First-principles data

| Compound | Space group | Method | Modulus of rigidity [GPa] | E-modulus [GPa] |
|---|---|---|---|---|
| Li2CdGe | Fm-3m | r2SCAN+D4 | 18 | 48 |
| FeZr | Cmcm | DFT (r2SCAN) | 22 | 61 |
| RuFeMn2 | I4/mmm | DFT (r2SCAN) | 67 | 170 |
| La2O2Se | P-3m1 | r2SCAN+rVV10 | 52 | 133 |
| Fe5O8 | C2/m | r2SCAN+U | 61 | 162 |
| NbMnBe2 | R-3m | DFT-PBEsol | 72 | 189 |
| Sr2NiRh2 | P-3m1 | DFT (r2SCAN) | 19 | 48 |
| Sn2Ca | R-3m | DFT-PBEsol | 27 | 66 |
| La2Th2Pu | R-3m | DFT (r2SCAN) | 26.6 | 62 |
| Ca3N2 | Pnma | DFT (r2SCAN) | 34 | 87 |
| RuBi3Sr2O12 | C2/m | DFT (r2SCAN) | 38 | 100 |
| PdYGe | Imm2 | DFT (r2SCAN) | 46 | 121 |